Crystal  Case  Functional  Remark  Energy change on adsorption of the intact molecule (negative if bound) [eV]
amorphous SiO2 with 4.1 OH per nm²  tricarbonyl(1,3-cyclohexadiene)ruthenium adsorbed on a full inhibitor layer of trimethoxy(propyl)silane (bound by Si(nPr)(OMe)3 + H* → SiC5H13O2* + CH4O; 2.8 per nm²), less one molecule per cell,, 1.45 nm² cell  optB88-vdW//r²SCAN+rVV10  not checked against measurements; one patch of a glass that a learned potential made; the slab has a lower form  -0.98
amorphous Si3N4 with 4.3 NH2 and 4.3 NH per nm², carrying the product of Ru(tmm)(CO)3 → Ru(tmm)(CO)2* + CO  H2 adsorbed, surface cell area 1.16 nm²  rev-vdW-DF2//r²SCAN+rVV10  not checked against measurements; one patch of a glass that a learned potential made; the slab has a lower form  -0.09
amorphous TiO2 with 4.1 OH per nm²  HfCl4 adsorbed on a full inhibitor layer of (dimethylamino)trimethylsilane (bound by SiMe3(NMe2) + H* → SiC3H9* + C2H7N; 3.4 per nm²), 1.46 nm² cell  ωB97M-V//r²SCAN+rVV10  not checked against measurements; it binds more strongly between the inhibitors; one patch of a glass that a learned potential made  -0.50
amorphous WO3 with 4.1 OH per nm² (a model of tungsten's native oxide)  MoO2Cl2 adsorbed on a full inhibitor layer of ethanol (bound by EtOH + OH* → C2H5O* + H2O; 3.4 per nm²), less one molecule per cell,, 1.46 nm² cell  HSE06-D3(BJ)//r²SCAN+rVV10  not checked against measurements; one patch of a glass that a learned potential made  -0.86
bare Ru(0001) slab  MoO2Cl2 adsorbed on a full inhibitor layer of butanethiol (bound by BuSH → C4H9S* + ½ H2; 5.7 per nm²), less one molecule per cell,, surface cell area 1.57 nm²  rev-vdW-DF2//r²SCAN+rVV10  not checked against measurements; it binds more strongly between the inhibitors; the adsorbed precursor is ionized, so this holds only at about one per cell  -0.82
bare (100) face of TiN  H2O adsorbed on a full inhibitor layer of pyridine (bound by pyridine → C5H4N* + ½ H2; 4.5 per nm²), surface cell area 1.78 nm²  optB88-vdW//r²SCAN+rVV10  r2SCAN+rVV10 missed its lab check on layers' densities and losses  -0.89
2×1 reconstruction of the Si₀.₅Ge₀.₅ (100) surface terminated with one hydrogen per dimerized atom  (dimethylamino)trimethylsilane adsorbed, surface cell area 1.22 nm²  ωB97M-V//r²SCAN+rVV10  not checked against measurements; one random arrangement of the alloy  -0.54
bare Cu(111)  RuO4 adsorbed on a full inhibitor layer of 1,2,4-triazole (bound by triazole → C2H2N3* + ½ H2; 5.4 per nm²), 1.48 nm² cell  r²SCAN+rVV10  not checked against measurements; it binds more strongly between the inhibitors  -0.48
bare W(110) slab  Mo(CO)6 adsorbed on a full inhibitor layer of methanethiol (bound by MeSH → CH3S* + ½ H2; 8.1 per nm²), surface cell area 1.48 nm²  r²SCAN+rVV10  not checked against measurements  -0.44
bare Mo(110) slab  H2O adsorbed on a full inhibitor layer of 3-hexyne (bound by hexyne → C6H9* + ½ H2; 3.3 per nm²), surface cell area 1.54 nm²  rev-vdW-DF2//r²SCAN+rVV10  r2SCAN+rVV10 missed its lab check on layers' densities and losses  -0.40
amorphous MoO₃ with 4.1 OH/nm² (model of the native oxide on Mo)  (dimethylamino)trimethylsilane adsorbed, surface cell area 1.46 nm²  optB88-vdW//r²SCAN+rVV10  not checked against measurements; a lower, reacted state exists; an electron probably moves on adsorption; one patch of a glass that a learned potential made; the adsorbed molecule is an ion  -1.09
amorphous HfO2 with 6.7 OH per nm²  MoCl5 adsorbed on a full inhibitor layer of 3-hexyne (bound by hexyne + H* → C6H11*; 2.5 per nm²), less one molecule per cell,, 1.19 nm² cell  HSE06-D3(BJ)//r²SCAN+rVV10  not checked against measurements; one patch of a glass that a learned potential made  -2.17